compound & space group & functional & result \\
\hline
TaV3O10 & #1 & DFT-HSE06 & ρ 5.416 g/cc; average nearest-neighbour interatomic distance 1.716 Å; cell length a 4.727 Å; unit-cell parameter b 5.398 Å; unit-cell parameter c 6.490 Å; average distance between Ta and its 6 nearest neighbours 1.994 Å \\
PbGeTe4 & #97 & DFT-r2SCAN & ρ 6.980 g/cc; average nearest-neighbour interatomic distance 2.959 Å; average distance between Pb and its 8 nearest neighbours 3.309 Å; average distance between Ge and its 8 nearest neighbours 3.309 Å \\
Ti4Nb3MoN4 & #107 & DFT-r2SCAN & ρ 6.861 g/cc; average nearest-neighbour interatomic distance 2.035 Å; cell length a 4.416 Å; unit-cell parameter c 15.44 Å; mean Mo NN distance 2.050 Å; mean Nb NN distance 2.087 Å \\
Zr2AgGa & P4/mmm & DFT-r2SCAN & ρ 7.822 g/cc; average nearest-neighbour interatomic distance 2.944 Å; cell length a 3.072 Å; unit-cell parameter c 8.097 Å; ⟨dNN⟩ (Ga site, 12-fold coordination) 2.970 Å \\